compound, symmetry, functional, remark, result
HfTi2NbN4, P2/m, DFT-r2SCAN, -, reflectance (450 nm) 53 %; reflectance (550 nm) 81 %; reflectance (633 nm) 88 %; reflectance (650 nm) 88 %
BaHoFe2O5, "Pmma, No. 51", r2SCAN+U, 4f levels left out, energy above hull 14 meV/atom; density 7.04 g/cm³; net moment without 4f moments 0.00 μB per formula unit